DFT results

compound	symmetry	system	theory	remark	result
MgSc3In	Cmcm	(001) surface, 4.6 Å film	r²SCAN	-	mean nearest-neighbor separation 3.014 Å; height difference between the highest and lowest nuclei in the film 3.006 Å; shortest nearest-neighbor distance 2.990 Å
Rb2NaLiTe2	P-4m2	-	HSE	-	atomic volume 35.3 A^3/atom
trigonal AsBiK2Rb4	P3m1	-	r2SCAN+rVV10	-	computed Eg 0.15 eV
YNiF5	C2/c	-	HSE	not the ground state	unit cell dimension a 8.958 Å; unit-cell parameter b 6.561 Å; c 7.529 Å; density ρ 4.007 g/cm³; mean nearest-neighbor separation 2.019 Å; conventional unit-cell parameter β 114.7 degrees
trigonal Cd5HgSe3Te3	P3m1	point defect V_Te^0 (site 2 of 3), 36-atom cell	HSE	-	computed largest Eg near the Fermi energy 1.053 eV; computed HOMO-LUMO gap 1.053 eV
quaternary Heusler CoCrFeGe	F-43m	-	SevenNet-0 (machine-learned potential)	-	lowest Γ-point phonon frequency excluding acoustic modes (imaginary reported as negative) 42.86 cm⁻¹
rhombohedral BiSbSnZn(11-20)	R3m	4.5 Å film	GGA-PBEsol	-	surface energy 0.38 J m⁻²
monoclinic ordered In0.5Al0.5As0.375Sb0.625	Cm	point defect In_i^0, 32-atom cell, from the pure elements	PET-OMat-S (machine-learned potential)	-	energy of formation 2.07 eV
cubic Al3Fe2Si	Fd-3m	point defect Pt_Fe, 1 in 8	MACE-MPA-0 (machine-learned potential)	-	substitution energy -0.56 eV
InSn3Se4	P4/mmm	neutral Se vacancy (next to 6 Sn), 32-atom cell	HSE	-	electronic DOS in a window of about ±0.4 eV centered on the Fermi energy 0.203 states/eV per atom
orthorhombic ordered Ge0.5Si0.5O2	Pmmm	point defect Cl_O (next to 3 Ge), 1 in 32	r²SCAN	-	unit cell dimension a 2.742 Å; unit-cell parameter b 6.129 Å; c 6.656 Å; ⟨d⟩ from the doped site to its 3 NNs 2.266 Å; volumetric strain based on volume per atom 8.994 %
LaY4Au5	P4/mmm	-	HISS	-	computed Eg 0.00 eV